Calculated properties

AM05 predicts that trigonal CoNi4Ru2Ge4 in P3m1 has a calculated bandgap energy of 0.00 eV.